Calculations on AgMg2GaS4 (I-42m) with r2SCAN+rVV10 yield a D<sub>calc</sub> of 3.36 g cm⁻³, a ΔE vs. competing phases of 27 meV/atom and a cohesive energy E<sub>c</sub> of 3.90 eV atom⁻¹.

Calculations on Ga<sub>4</sub>GeSb<sub>2</sub>Te (No. 121) with G₀W₀@r2SCAN, with spin-orbit coupling where it matters, at 300 K yield a G0W0 hole density-of-states effective mass of 0.28 m0.

Calculations on the (11-1) surface of NbI3Cl (C2/m) with r2SCAN+rVV10 yield an E<sub>surf</sub> of 0.10 J/m^2.

Calculations on intermetallic Ca<sub>2</sub>ZnGa<sub>7</sub> (No. 115) with DFT (r2SCAN) yield a maximum phonon frequency ω<sub>max</sub> at the Gamma point (no NAC) of 250 cm-1 and a minimum optical vibrational frequency of -25 cm-1.

With r2SCAN+rVV10, we obtain for ZnMnGa<sub>4</sub>S<sub>8</sub> (zinc manganese gallium sulfide) (No. 81) (remark: without scattering by spins) a r2SCAN phonon thermal conductivity in the a direction at 300 K from Boltzmann transport theory of 9.95 W m-1 K-1, a κ<sub>L</sub> along b at 300 K (r2SCAN, phonon BTE) of 9.95 W m-1 K-1, a lattice thermal conductivity κ<sub>L</sub> in the c direction at 300 K from the phonon BTE with the r2SCAN functional of 13.17 W m-1 K-1, an average LTC at 300 K excluding isotope scattering, from r2SCAN Boltzmann transport calculations of 11.24 W m-1 K-1 and a phonon thermal conductivity κ<sub>ph</sub> in the direction where it is highest, from the Boltzmann equation with r2SCAN at 300 K of 13.17 W m-1 K-1.

Calculations on TiSn<sub>9</sub>O<sub>20</sub> (titanium tin oxide) (No. 12) with DFT (r2SCAN) yield a cell volume per atom of 11.9 A^3/atom.

With r2SCAN+rVV10, we obtain for the (001) surface of AgHg2AlTe4 (I-42m) a VBM depth below vacuum of 5.34 eV.

With DFT (r2SCAN), we obtain for MgBe<sub>2</sub>P<sub>2</sub> (magnesium beryllium phosphide) (No. 164) a D<sub>calc</sub> of 2.43 g cm⁻³, a ΔE vs. competing phases of -81 meV/atom and a cohesive energy E<sub>c</sub> of 3.79 eV atom⁻¹.